DFT results

DD-r2SCANH with spin-orbit coupling run on ZnGeTeO6 (P42nm) finished: excess of the least direct gap over the band gap by DD-r2SCANH = 0.00 eV
DD-r2SCANH with spin-orbit coupling run on GaSeSi (R-3m, No. 166) finished: excess of the least direct gap over the band gap by DD-r2SCANH = 0.00 eV
DD-r2SCANH with spin-orbit coupling run on AsHgNaS4 (I-4, No. 82) finished: excess of the least direct gap over the band gap by DD-r2SCANH = 0.07 eV
DD-r2SCANH with spin-orbit coupling run on LiGaTi2O6 (Cm) finished: excess of the least direct gap over the band gap by DD-r2SCANH = 0.41 eV